Calculated properties

[PET-OMat-S (machine-learned potential)] tetragonal NbFeNi₂ (I4/mmm), tantalum dopant on a niobium site, substitution level 1/9: substitution energy = -0.3 eV
[HSE06] tetragonal Hf₅Zr₂N₇ (I4/mmm): formation energy = -1.8 eV/atom